{"compound": "CuHgO₂(010) slab", "space_group": "C2/m, No. 12", "system": "thickness t = 4.5 Å", "method": "HSE06 hybrid DFT", "net spin moment [μ_B/atom]": 0.08}
{"compound": "Ti6In2N", "system": "(111) film, about 10 Å thick (on the ordered crystal's own axes), with Fe for the outermost In", "method": "DFT (PBEsol)", "net spin moment [μ_B/atom]": 0.23}